Computed values

α-cristobalite SiO$_2$(101) slab bearing 4.9 single silanols (≡Si-OH) per square nanometer of surface, band of the bend of OH bonded to Si (mixed with the motion of the slab's own bonds; one mode per cell) at the reacting site before the step O-HfCl3* + H2 → O-HfHCl2* + HCl (earlier: HfCl4 binds at O-H and loses Cl as HCl), cell area 1.6 nm² by r2SCAN+rVV10 (remark: such values missed their lab check in r2SCAN+rVV10; less sure, as it couples to atoms that were held) → harm. freq. 859 cm^-1